monoclinic (P21/c) Hf0.75Zr0.25O2 with Ca on 6.25% of the cation sites and compensating vacancies on 3.12% of the O sites, stress-free, one quasi-random Hf23Zr7Ca2O62 cell; LDA (remark: not checked against measurements); energy difference from the polar Pca2_1 phase, E − E(Pca2_1) -33.3 meV per formula unit
tetragonal (P42/nmc) Hf0.25Zr0.75O2 with Sr on 3.12% of the cation sites and compensating vacancies on 1.56% of the O sites, stress-free, one quasi-random Zr24Hf7SrO63 cell; HSE06 on r2SCAN+rVV10 geometries (remark: the same calculation in r2SCAN+rVV10 missed its lab check); energy difference from the polar Pca2_1 phase, E − E(Pca2_1) 26.6 meV per formula unit
monoclinic (P21/c) ZrO2 with Mg on 3.12% of the cation sites, compensating vacancies on 1.56% of the O sites and uncompensated vacancies on 3.12% of the O sites, stress-free, one quasi-random Zr31MgO61 cell; r2SCAN (remark: not checked against measurements); energy difference from the polar Pca2_1 phase, E − E(Pca2_1) -41.4 meV per formula unit
Mg/Mo co-doped orthorhombic Pbcn HfO₂ with 6.25% Mg and 6.25% Mo on the cation sites, stress-free, one quasi-random Hf28Mg2Mo2O64 cell; PBEsol (remark: not checked against measurements); energy difference from the polar Pca2_1 phase, E − E(Pca2_1) 36.7 meV per formula unit
antipolar orthorhombic (Pbca) ZrO2 with Ho on 12.5% of the cation sites and compensating vacancies on 3.12% of the O sites, stress-free, one quasi-random Zr28Ho4O62 cell; r2SCAN+rVV10 (remark: not checked against measurements; a more distorted form of the stress-free polar phase is lower); energy difference from the polar Pca2_1 phase, E − E(Pca2_1) -18.3 meV per formula unit
monoclinic (P21/c) HfO₂ with Sc on 6.25% of cation sites and H on 3.12% of anion sites, stress-free, one quasi-random Hf30Sc2O62H2 cell; HSE06 on r2SCAN+rVV10 geometries (remark: not checked against measurements); energy difference from the polar Pca2_1 phase, E − E(Pca2_1) -74.6 meV per formula unit
yttrium and tungsten co-doped ZrO₂, monoclinic P21/c polymorph, 12.5% and 6.25% of cation sites respectively, stress-free, one quasi-random Zr26Y4W2O64 cell; r2SCAN+rVV10 (remark: not checked against measurements); energy difference from the polar Pca2_1 phase, E − E(Pca2_1) -27.5 meV per formula unit
O-deficient, Ba-doped monoclinic Hf₀.₇₅Zr₀.₂₅O₂ (P21/c), 3.12% of cation sites holding Ba and 1.56% of O sites empty for charge neutrality, stress-free, one quasi-random Hf23Zr8BaO63 cell; PBEsol (remark: not checked against measurements); energy difference from the polar Pca2_1 phase, E − E(Pca2_1) -41.1 meV per formula unit
Hf₀.₅Zr₀.₅O₂ in the monoclinic P21/c phase with cation-site fractions of 6.25% La and 6.25% Gd and a compensating O-site vacancy fraction of 3.12%, stress-free, one quasi-random Hf14Zr14La2Gd2O62 cell; r2SCAN+rVV10 (remark: not checked against measurements); energy difference from the polar Pca2_1 phase, E − E(Pca2_1) -5.4 meV per formula unit
P42/nmc-phase Hf₀.₅Zr₀.₅O₂ whose cation sites are 12.5% Y and whose anion sites are 6.25% F, stress-free, one quasi-random Hf14Zr14Y4O60F4 cell; LDA (remark: the same calculation in r2SCAN+rVV10 missed its lab check); energy difference from the polar Pca2_1 phase, E − E(Pca2_1) 17.9 meV per formula unit
oxygen-deficient, lanthanum-doped HfO₂ in the tetragonal P42/nmc structure (compensating vacancies on 3.12% of O sites, dopants on 12.5% of cation sites and filling one by one the adjacent cation layers stacked along b of the polar cell), stress-free, Hf28La4O62 cell; HSE06 on r2SCAN+rVV10 geometries (remark: the same calculation in r2SCAN+rVV10 missed its lab check; the tetragonal cell is distorted, and is tetragonal only on average); energy difference from the polar Pca2_1 phase, E − E(Pca2_1) -9.1 meV per formula unit
monoclinic (P21/c) Hf₀.₅Zr₀.₅O₂ with Al on 3.12% of cation sites and H on 1.56% of anion sites, stress-free, one quasi-random Zr16Hf15AlO63H cell; LDA (remark: not checked against measurements); energy difference from the polar Pca2_1 phase, E − E(Pca2_1) -38.3 meV per formula unit